{"compound": "dimerized Ge(100)-(2×1) slab with one Ge–SH and one Ge–H bond per dimer (all Ge–SH on the same side of the row)", "system": "those unreacted S-H bonds that were held in place (2 per cell) around the step S-H* + MoO2Cl2 → S-MoO2Cl* + HCl, slab model with a cell area of 1.3 nm²", "method": "finite-field PBEsol", "remark": "not checked against measurements; each bond is taken as a local mode", "sum of the infrared intensities of their stretching vibrations before the step, for light polarized along the surface normal [km/mol]": 0.0}
{"compound": "gaseous CoH(chd)", "system": "name: (1,3-cyclohexadiene)hydridocobalt", "method": "binary-encounter-Bethe (BEB) theory on Hartree-Fock orbitals with an ωB97M-V threshold", "remark": "not checked against measurements", "total EI cross section (8 eV) [Å²]": 0.0537, "total EI cross section (10 eV) [Å²]": 0.515}
{"compound": "a-InZnO (In:Zn = 5:1)", "system": "In atom (bonded to 6 O at 2.11 to 2.31 Å), defect-free, melt-quenched sample 5", "method": "r2SCAN with semicore states", "remark": "such values missed their lab check, which had only other elements; a learned potential made the glass; the sign means little, as η is near 1", "¹¹⁵In quadrupolar coupling constant C_Q [MHz]": 174}
{"compound": "4H-SiC (P63mc) with a substitutional Cd concentration of 3.0×10²¹/cm³ (6.25% of Si lattice sites)", "system": "charge-neutral periodic doping, hexagonal site bonded to 4 carbon atoms, cell fixed to the undoped r2SCAN lattice, dopant site symmetry 3m, no spin-orbit interaction", "method": "HSE06 on r2SCAN geometries", "remark": "not checked against measurements; another form is close in energy, and other methods may prefer it; the valence band edge is ill-defined", "calculated mean energy of the second-lowest majority-spin impurity band in the gap above the valence band edge [eV]": 0.93, "calculated lower edge of the second-lowest majority-spin in-gap impurity band relative to the valence band maximum [eV]": 0.30, "calculated upper edge of the second-lowest majority-spin in-gap impurity band relative to the VBM [eV]": 1.31, "filling of the second-lowest majority-spin impurity band in the gap [%]": 22, "share on Cd of the second-lowest majority-spin impurity band in the gap [%]": 21, "neighbor-atom character around Cd of the second-lowest in-gap impurity band in the majority-spin channel [%]": 56}
{"compound": "O/Ru(0001) at θ = 1/4 ML, hcp hollow sites, (2×2)", "system": "band of the antisymmetric Hf-N stretch of N bonded to two C and Hf (mixed with the skeletal bend at N bonded to two C and Hf; rock of CH3 bonded to N; one mode per cell) at the reacting site after the step Hf(NMe2)4 → Hf(NMe2)3* + NMe2*, slab model with a cell area of 1.0 nm²", "method": "rev-vdW-DF2", "remark": "the product may have lower forms", "average length of the stretching bonds [angstrom]": 2.075}
{"compound": "the reaction HI* → H* + I* on Ir(111) precovered with 3.1 acac per nm²", "system": "1.61 nm² cell, acac: acetylacetonate", "method": "optB88-vdW//rev-vdW-DF2", "remark": "the same calculation in rev-vdW-DF2 missed its lab check on clean surfaces' barriers; the layer has a lower arrangement that the search missed; the barrier may be far too high, as the path may not begin at the reactant's lowest pose; the layer rearranges into a higher form than its reference, and a lower one may exist; the search may have missed a lower arrangement of the layer; the saddle is mainly another motion than the bond's breaking", "ETS − EIS, with the adsorbed reactant as initial state [eV]": 0.71, "ETS − E(gas-phase reactant) [eV]": 0.39}
{"compound": "TaC", "space_group": "Fm-3m", "system": "Pd migration by the vacancy mechanism, on C's site, paired with a vacancy of C", "method": "optB86b-vdW on r2SCAN geometries", "remark": "not checked against measurements; activation energies built on it missed their lab check", "activation energy for migration in three dimensions [eV]": 3.27, "maximum saddle-point energy of the dopant-moving jumps, with the lowest dopant–vacancy pair as zero [eV]": 2.81}
{"compound": "Al₂O₃-covered Al₀.₂₅Ga₀.₇₅N(0001)", "system": "Al atom (bonded to 5 O at 1.78 to 1.89 Å; 1.7 Å from the defect's centre; 4.2 Å into the amorphous Al2O3 from the interface at the Ga face (0001) of Al0.25Ga0.75N) at an O vacancy (charge +2; 2.7 Å into the amorphous Al2O3 from the interface at the Ga face (0001) of Al0.25Ga0.75N) in a stack", "method": "r2SCAN ΔSCF on HSE06 geometries", "remark": "atoms' shifts narrowly missed their lab check; one small model of the interface; the glass has partly ordered; the frozen core made Al's shifts 12% off in test molecules", "XPS binding-energy shift of Al 2p from the same atom's defect-free value [eV]": 1.46}